Computed values

Calculations on AgMgP (P4/nmm) with PET-OMAD-S (machine-learned potential) yield a G_VRH of 34.34 GPa, an E_Hill of 90.88 GPa, a single-crystal elastic constant C11 of 142.3 GPa, a single-crystal elastic constant C12 of 39.80 GPa, a single-crystal elastic constant C13 of 68.36 GPa and a single-crystal elastic constant C33 of 137.2 GPa.
With MACE-MPA-0 (machine-learned potential), we obtain for ZrCu2Ga2 (I4/mmm) a G_VRH of 34.67 GPa, an E_Hill of 94.72 GPa, a single-crystal elastic constant C11 of 133.9 GPa, a single-crystal elastic constant C12 of 114.2 GPa, a single-crystal elastic constant C13 of 100.9 GPa and a single-crystal elastic constant C33 of 161.2 GPa.
Calculations on CaFe2HfO6 (R3) with MACE-MPA-0 (machine-learned potential) (remark: not the ground state) yield a G_VRH of 58.76 GPa, an E_Hill of 154.4 GPa, a single-crystal elastic constant C11 of 251.1 GPa, a single-crystal elastic constant C12 of 123.7 GPa, a single-crystal elastic constant C13 of 85.41 GPa and a single-crystal elastic constant C33 of 182.2 GPa.
With PET-OMat-S (machine-learned potential), we obtain for ZrGeSiN4 (Imma) a G_VRH of 131.0 GPa, an E_Hill of 322.8 GPa, a polycrystalline Poisson's ratio ν (Hill average) of 0.232, a longitudinal acoustic velocity (polycrystalline average) of 8.363 km/s, a polycrystalline transverse sound velocity of 4.939 km/s and a Debye temperature (elastic) of 733.5 K.